Calculated properties

shorted metal-insulator-metal capacitor with MoSi2(110) electrodes and a wurtzite AlN(0001) dielectric, 8 cation planes thick, tetragonal MoSi2 strained to fit the film, abrupt single-domain model, polarized from bottom to top, with one N moved from the film's outermost layer into the electrode at the bottom interface, one per 75 Å², neutral cell by PBEsol with a finer k-mesh on r2SCAN+rVV10 geometries (remark: not checked against measurements; an electrode reconstructed) => energy to transfer that N atom into the electrode 3.17 eV
Σ59 symmetric tilt GB with boundary plane (7-13) and tilt axis [11-2] in FCC iridium by RPBE (remark: the same calculation in r2SCAN missed its lab check) => interfacial energy of the grain boundary 1.744 J m⁻²
gas-phase dissociative ionization e⁻ + InH2(NEt2) → InH2 + NEt2⁺ (rearranged) + 2 e⁻ by PBE0-D3(BJ)//ωB97X-D3(BJ) (remark: not checked against measurements) => 0 K thermochemical limit for the reaction 7.68 eV
wurtzite Al0.67Sc0.33N with Y on 8.33% of the cation sites, (0001) film at +1% biaxial strain, one quasi-random Al28Sc16Y4N48 cell by LDA (remark: the same calculation in HSE06 missed its lab check) => computed E_g (counting any defect levels) 2.8 eV
monoclinic Ga2O3, substitutional Mg on the Ga site, on Ga bonded to 6 O at 2.00 Å on average, magnetization 2 μB per cell at charge +1 and 1 μB per cell at charge 0, not the lowest-energy form at charge 0 by DD-r2SCAN => donor level (0/+) above E_v 1.21 eV, donor level (0/+) below E_c 4.33 eV
isolated Y⁰–Au⁰ atom pair, lowest electronic state found, relative to the separated-atom limit by scalar-relativistic ωB97M-V (remark: not checked against measurements) => potential energy of interaction with the atoms 1.4 Å apart 41.17 eV, potential energy of interaction with the atoms 1.5 Å apart 26.37 eV, potential energy of interaction with the atoms 1.6 Å apart 16.67 eV, potential energy of interaction with the atoms 1.8 Å apart 5.867 eV, potential energy of interaction with the atoms 2 Å apart 0.812 eV, potential energy of interaction with the atoms 2.2 Å apart -1.513 eV
clean W(110), methoxo(methyl)bis(methylcyclopentadienyl)hafnium adsorbed on a full inhibitor layer of acetylacetone (enol) (bound by Hacac → C5H7O2* + ½ H2; 2.7 per nm²), less one molecule per cell,, 1.48 nm² periodic slab model by r2SCAN+rVV10 => shortest C–W distance between the molecule and the surface (C in the molecule, W in the surface) 2.17 angstrom, height of the precursor's Hf relative to the undisturbed layer's topmost non-H atom 1.1 angstrom, total Bader charge of the adsorbed molecule -0.94 e
Li2Ni12P7 [#174], r2SCAN-optimized geometry by LAK => G/A (ballistic) across (0001) 0.540 ×10¹⁵ S/m², G/A (ballistic) across (10-10) 0.332 ×10¹⁵ S/m², G/A (ballistic) across (11-20) 0.332 ×10¹⁵ S/m², G/A (ballistic) across (10-11) 0.505 ×10¹⁵ S/m²
dissociation of gaseous Co(CO)(NO)(N2) into Co(CO)(NO) and N2 by r2SCAN-D4//ωB97X-D3(BJ) (remark: not checked against measurements) => BDE at 0 K 0.97 eV
amorphous InGaZnO4, Ga atom (bonded to 4 O; 3.00 Å from the defect) at interstitial H (charge +1; as a hydroxyl; nearest metals Ga at 2.4 Å, Zn at 2.5 Å, Zn at 2.7 Å, Zn at 2.8 Å and Ga at 3.0 Å) by r2SCAN (remark: such values missed their lab check; a learned potential made the glass) => ⁷¹Ga quadrupolar coupling constant C_Q 22.3 MHz, η_Q 0.65
gas-phase reaction BH3(thf) → BH3 + THF, thf: tetrahydrofuran by PBE0-D3(BJ) (remark: this method missed its lab check) => bond dissociation energy at 298 K (as an enthalpy) 92.3 kJ/mol, reaction entropy at 298 K and 1 bar 148 J/(mol K)
an isolated pair of neutral Mo and Bi atoms, lowest electronic state found, relative to the separate atoms by scalar-relativistic Hartree-Fock (remark: not checked against measurements; lacks spin-orbit coupling, which matters here) => potential energy of interaction with the atoms 1.2 Å apart 140.5 eV, potential energy of interaction with the atoms 1.3 Å apart 97.30 eV, potential energy of interaction with the atoms 1.4 Å apart 68.04 eV, potential energy of interaction with the atoms 1.5 Å apart 47.01 eV, potential energy of interaction with the atoms 1.6 Å apart 32.35 eV, potential energy of interaction with the atoms 1.8 Å apart 15.59 eV
gaseous Te(OSiMe3)2 by PBE0-D3(BJ) => electric dipole moment 0.13 D, energy of the highest occupied molecular orbital -5.75 eV, computed E_gap (HOMO-LUMO) 4.34 eV, ZPE 604.3 kJ/mol, S°(298 K) 594 J/(mol K), harmonic ν̃ of the most intense IR band 870 cm⁻¹
isolated Hf atom on suspended graphene with a 555-777 reconstructed double vacancy, at the highest point of the minimum-energy path through the sheet by r2SCAN+rVV10 => out-of-plane distance from the center plane of the sheet 0.40 angstrom, Q_B(Hf) 2.06 e, shortest hafnium–carbon distance 1.98 angstrom, distortion energy of the sheet 9.85 eV
α-cristobalite SiO2(101) surface with 4.9 single silanol groups per nm², band of the Mo-N stretch of N bonded to two C and Mo (mixed with the rock of CH3 bonded to C; skeletal bend at Mo bonded to three N and O; one mode per cell) at the reacting site after the step O-H* + Mo(NtBu)2(NMe2)2 → O-Mo(NtBu)2(NMe2)* + HNMe2, slab model with a cell area of 1.6 nm² by rev-vdW-DF2 (remark: such values missed their lab check in r2SCAN+rVV10; the product may have lower forms) => harmonic frequency ω 569 cm⁻¹
the gas-phase dissociation MnCp2 → MnCp + Cp by PBE0-D3(BJ)//ωB97X-D3(BJ) (remark: not checked against measurements; a ground state's spin is unsure) => BDE at 0 K 2.50 eV
a free-standing (101) film of 8 cation layers cut from polar orthorhombic (Pca21) HfO2, polar axis c, at -3% biaxial strain, with 1 × (OH⁻ added on the positive face and H⁺ added on the negative face) per 34 Å² cell by r2SCAN+rVV10 (remark: not checked against measurements) => mean bond length in cation plane 1 from the P+ surface 2.054 angstrom, mean bond length in cation plane 2 from the P+ surface 2.138 angstrom, mean bond length in cation plane 3 from the P+ surface 2.119 angstrom, mean bond length in cation plane 4 from the P+ surface 2.109 angstrom, mean bond length in cation plane 5 from the P+ surface 2.108 angstrom, mean bond length in cation plane 6 from the P+ surface 2.109 angstrom
reaction N2H4* → 2 NH2* on Ru(0001) precovered with 0.6 cymene per nm², 1.59 nm² cell, cymene: p-cymene by rev-vdW-DF2 (remark: not checked against measurements) => reaction energy with each species adsorbed separately -1.78 eV
Ca-substituted polar orthorhombic ZrO2 with Ca on 3.12% of cation sites and 1.56% of the O sites vacant to compensate it, ε_biax = -3%, (001) film, one Zr31CaO63 SQS, monodomain, axes: 1 long, 3 along P (P = 0 in fluorite) by r2SCAN+rVV10 (remark: not checked against measurements) => stiffness coefficient C11 444 GPa, stiffness coefficient C22 367 GPa, stiffness coefficient C33 411 GPa, stiffness coefficient C23 155 GPa, stiffness coefficient C13 147 GPa, stiffness coefficient C12 217 GPa
gas-phase reaction Mg(OtBu)2 + H2O → Mg(OH)(OtBu) + tBuOH by r2SCAN-D4//PBE0-D3(BJ) (remark: not checked against measurements; the saddle lies below the separated products; the reactants first form a complex; the barrier from the reactants' complex may be much higher) => one-step barrier height in enthalpy at 298 K with respect to the free reactants -94.1 kJ/mol
otherwise clean Si(001)-2×1, with its top layer of Ge, reaction Cl* + H* → HCl(g) (recombinative desorption) at the two atoms of one dimer (Ge-Cl and Ge-H), 2.36 nm² cell by HSE06-D3(BJ)//r2SCAN+rVV10 (remark: r2SCAN+rVV10 missed its lab check on barriers) => ΔE‡ 1.66 eV, reverse barrier height with respect to the products in their adsorbed state 0.09 eV, E_a,overall incl. desorption (largest energy increase from any state to a later one) 1.93 eV
CH3CCHC(CH3)O* + O* formation from acetylacetonate (acac*) on Al/Ni-terminated NiAl(110), acac: acetylacetonate by harmonic transition-state theory on optB88-vdW//rev-vdW-DF2 (remark: the same calculation in rev-vdW-DF2 missed its lab check on barriers) => base-10 logarithm of the forward reaction rate constant in s⁻¹ at 200 °C 5.9, base-10 logarithm of the forward reaction rate constant in s⁻¹ at 300 °C 6.9, base-10 logarithm of the forward reaction rate constant in s⁻¹ at 400 °C 7.5, 300 °C reverse rate constant per site at unit coverages, log10(k/s⁻¹) 7.6
the reaction Ti(NH2)(HI)I2* → Ti(NH2)I2* + HI* on N/Ti-terminated TiN(100) by harmonic transition-state theory on r2SCAN+rVV10//rev-vdW-DF2 (remark: the same calculation in rev-vdW-DF2 missed its lab check on barriers; a bond is so stretched that an adsorbate may be little more than its pieces; the path may not begin at the reactant's pose) => base-10 logarithm of the forward reaction rate constant in s⁻¹ at 200 °C 10.4, base-10 logarithm of the forward reaction rate constant in s⁻¹ at 300 °C 10.7, base-10 logarithm of the forward reaction rate constant in s⁻¹ at 400 °C 11.0
N_Se in free-standing monolayer Janus 2H-MoSSe by HSE06 (remark: such sites, shapes and spins missed their lab check) => total spin magnetisation (q = -1) 0.0 Bohr magnetons, distance from N to the nearest Mo atom, charge state q = -1 2.00 angstrom, Q_B(N) at q = -1 -1.20 e